Calculated properties

Co2 Fe2 Ni1 Pt1 [P6/mmm] (2 + 2 superlattice) was studied in DFT (PBEsol), where its density of states N(E) averaged over approximately EF ± 0.4 eV equals 1.116 states/eV per atom, its spin polarization around the Fermi energy equals -18.24 %, its maximum spin magnetic moment on a single atom equals 2.109 Bohr magnetons and its orbital moment m_orb of the most strongly magnetic element equals 0.042 Bohr magnetons. Al1 Co1 Fe1 Ga1 Ir2 Mn2 [P-4m2] (2 + 2 superlattice) was studied in r²SCAN+rVV10 (remark: doubtful: the cell's symmetry or starting geometry may have kept it from a lower structure), where its density of states N(E) averaged over approximately EF ± 0.4 eV equals 0.557 states/eV per atom and its spin polarization around the Fermi energy equals -5.14 %. Within rMS-RPBEl, As1 Ba2 Cu2 Sb1 [Pmma] is found to have a density of states N(E) averaged over approximately EF ± 0.4 eV of 0.184 states/eV per atom. MoPt2Co [Cmcm] was studied in optB88-vdW, where its density of states N(E) averaged over approximately EF ± 0.4 eV equals 1.053 states/eV per atom, its spin polarization around the Fermi energy equals -14.60 % and its maximum spin magnetic moment on a single atom equals 0.613 Bohr magnetons. Co1 Fe1 Ge1 Ru1 [P3m1] (3 + 3 superlattice) was studied in r2SCAN meta-GGA, where its density of states N(E) averaged over approximately EF ± 0.4 eV equals 0.317 states/eV per atom, its spin polarization around the Fermi energy equals 54.67 %, its G_VRH equals 99.59 GPa, its isotropic Young's modulus in the Voigt–Reuss–Hill (VRH) scheme equals 260.3 GPa, its maximum spin magnetic moment on a single atom equals 3.200 Bohr magnetons and its VRH Poisson's ratio equals 0.307. CaPt2BiSb [P21/m] was studied in DFT (PBEsol), where its density of states N(E) averaged over approximately EF ± 0.4 eV equals 0.455 states/eV per atom. Al2 Co1 Ni3 [Cm] was studied in OFR2, where its density of states N(E) averaged over approximately EF ± 0.4 eV equals 0.810 states/eV per atom, its spin polarization around the Fermi energy equals -25.41 % and its maximum spin magnetic moment on a single atom equals 1.106 Bohr magnetons. Within DFT (PBEsol), Cu1 Ir1 Pt1 [C2/m] is found to have a density of states N(E) averaged over approximately EF ± 0.4 eV of 1.028 states/eV per atom. Cu1 Pd1 Te4 [P2/m] was studied in LDA (VWN), where its density of states N(E) averaged over approximately EF ± 0.4 eV equals 0.526 states/eV per atom. As1 Bi1 Ga1 In1 [P-4m2] (2 + 2 superlattice) was studied in DFT (PBEsol), where its density of states N(E) averaged over approximately EF ± 0.4 eV equals 0.136 states/eV per atom, its G_VRH equals 20.08 GPa, its isotropic Young's modulus in the Voigt–Reuss–Hill (VRH) scheme equals 52.80 GPa, its C11 equals 76.73 GPa, its C12 equals 28.40 GPa and its C13 equals 37.16 GPa. ζ-Nb4C3 was studied in HSE06 hybrid DFT, where its density of states N(E) averaged over approximately EF ± 0.4 eV equals 0.240 states/eV per atom. C1 N1 V1 Zr1 [Pmma] was studied in DFT (PBEsol), where its density of states N(E) averaged over approximately EF ± 0.4 eV equals 0.507 states/eV per atom and its highest Γ-point phonon frequency of the simulation cell equals 768.3 1/cm. Ga1 Os4 [I4/m] was studied in optB86b-vdW, where its density of states N(E) averaged over approximately EF ± 0.4 eV equals 0.976 states/eV per atom. Y2NiRh [Pmmn] (2 + 2 superlattice) was studied in r2SCAN meta-GGA, where its density of states N(E) averaged over approximately EF ± 0.4 eV equals 0.463 states/eV per atom. Within r2SCAN meta-GGA, NbAg [Cmme] is found to have a density of states N(E) averaged over approximately EF ± 0.4 eV of 0.649 states/eV per atom. Within DFT-LDA, As2 Bi1 La2 Pd2 Rh2 Sb1 [P4mm] (1 + 1 superlattice) is found to have a density of states N(E) averaged over approximately EF ± 0.4 eV of 0.466 states/eV per atom.